Crystal	Symmetry	Case	Method	Remark	Result
Ge₃InLa₂Pd₄	P4̄m2	neutral V_Pd defect (site 2 of 3), 30 atoms per supercell, pure elements as reference	HSE06 hybrid DFT	doubtful: it includes the strain energy of another functional's geometry	defect formation energy 2.1 eV
delafossite YCuO2	R-3m	Mn substituting for Cu, 1 in 7	GGA-PBEsol	-	net spin moment of the cell 4 μB; largest spin moment on one atom 3.376 μB
F₈NiY₂ (001)	C2/m	8.6-Å-thick slab	PBEsol+U	-	electron affinity 2.5 eV
Al₃In₂N₈Y₃	P2/m	-	mBEEF	-	volume 12 Å³/atom
Co₃GeHf₂ (101̄0)	P6₃/mmc	4.3-Å-thick slab	optPBE-vdW	-	density of states within about 0.2 eV of the Fermi level 1.139 states/eV per atom
ordered In₀.₂₅Al₀.₇₅As₀.₂₅Sb₀.₇₅	Pm	Si_Sb defect (next to 2 Al and 2 In), 1 of 12 replaced	r²SCAN+rVV10	-	calculated widest gap near the Fermi level 0.547 eV; calculated gap between filled and empty levels 0.000 eV
AgCa₃Pd₂	P4/mmm	Mg_Ag defect, 1 of 4 replaced	r²SCAN+SOC	-	density of states within about 0.4 eV of the Fermi level 0.386 states/eV per atom
CuSiO3	Pmma	Fe substituting for Cu, 1 in 8	PBEsol+DMFT	not the ground state	largest lasting moment of a d shell in the paramagnet 3.819 μB; largest instantaneous moment of a d shell 3.842 μB
InTe-II	-	Zn_In defect, 1 of 16 replaced	MGGAC	-	density of states within about 0.4 eV of the Fermi level 0.403 states/eV per atom
Pd5Ni	P4/mmm	(101) surface, 7.9 Å film	HSE06 hybrid DFT	doubtful: it includes the strain energy of another functional's geometry	surface energy 1.4 J/m2
Au₄Ba₈Rh	R3̄m	neutral V_Ba defect (3-fold site), 26 atoms per supercell, pure elements as reference	GGA-PBEsol	-	defect formation energy 1.5 eV
CuSbTe	Pnma	-	rVV10+U	-	calculated gap between filled and empty levels 0.000 eV
β-BiNbO₄	-	Hf_Nb defect (site 2 of 2), 1 of 4 replaced	r²SCAN+D3(BJ)-ATM	-	substitution energy -0.1 eV
bcc Na (111)	-	9.6-Å-thick slab	r2SCAN meta-GGA	-	density of states within about 0.2 eV of the Fermi level 0.529 states/eV per atom
As₅Ga₆P	P31m	Sn_As defect (site 2 of 2), 1 of 15 replaced	r2SCAN meta-GGA	-	lattice constant a 6.904 Å; lattice constant c 6.573 Å; mean distance from the doped site to its 4 nearest neighbours 2.562 Å; change in volume per atom 1.417 %
Rh₅Si₃ (010)	Pbam	10.1-Å-thick slab	MACE-MPA-0 (machine-learned potential)	-	surface energy 2.0 J/m2
AlPdZr₂	-	(110)-oriented film, t ≈ 11 Å, outermost Al atoms replaced with Ga	GGA-PBEsol	-	work function 3.9 eV
Cl₆CoLiRb₂ (112̄0)	P3̄m1	13.7-Å-thick slab	HSE06 hybrid DFT	-	surface energy 0.2 J/m2
Ta11Nb	C2/m	-	DFT-LDA	-	density of states within about 0.4 eV of the Fermi level 1.334 states/eV per atom
Mg₃Pd₄Ta (110)	P4/mmm	4.1-Å-thick slab	r2SCAN meta-GGA	doubtful	density of states within about 0.2 eV of the Fermi level 0.661 states/eV per atom
CuBSSe	I212121	As substituting for S, 1 in 8	MS1	-	net spin moment of the cell 1 μB; largest spin moment on one atom 0.179 μB
Ni₄Pt₃ (010)	Immm	7.1-Å-thick slab	GGA-PBEsol	-	calculated band gap 0.0 eV
C₄Ti₅V₃	Cm	neutral Va_Ti defect (site 4 of 5), 36 atoms per supercell, pure elements as reference	GGA-PBEsol	-	defect formation energy 4.7 eV
Cd₂In₃MgSc₆	C2/m	-	GGA-PBEsol	-	volume 22 Å³/atom
MgNb₂Rh₃	P4/mmm	-	vdW-DF3-opt2	-	density of states within about 0.2 eV of the Fermi level 0.881 states/eV per atom
alpha-Cl₂Pb (001)	-	10.0-Å-thick slab	r2SCAN meta-GGA	-	surface energy 0.3 J/m2
ordered Sn₀.₆Ge₀.₄	Cm	In_Ge defect (next to 3 Ge and 1 Sn), 1 of 12 replaced	r²SCAN+SOC	-	density of states within about 0.4 eV of the Fermi level 0.140 states/eV per atom
CdPb₄SSeTe₃	Cm	-	GGA-PBEsol	-	energy of mixing from Pb4CdSe2Te3 and Pb4CdS2Te3 in the Cm structure 2.909 meV/atom
Ge₆Ru₇Sc₄	Im3̄m	Ir_Ru defect (6-fold site), 1 of 14 replaced	SevenNet-l3i5 (machine-learned potential)	-	substitution energy -0.5 eV
triclinic CaGe₂O₅	-	-	TASK	-	median energy of the optical transitions 12.18 eV
In₃Te₄	R3̄m	-	OFR2	-	density of states within about 0.4 eV of the Fermi level 0.243 states/eV per atom
Al₄CoCu₅	C2/m	-	EAM (force field)	-	bulk modulus 91 GPa